Computed values

RhAl (Pm-3m), P trapped at a vacancy of Rh, P next to 8 Al and 6 Rh
functional: r2SCAN+rVV10 on rescaled r2SCAN geometries
remark: not checked against measurements; the small cell strains the interstitial, raising its energy
binding energy of interstitial P to the vacancy (positive if they attract, without zero-point energy): 4.19 eV
binding energy of interstitial P to the vacancy (positive if they attract, with zero-point energy from r2SCAN): 4.24 eV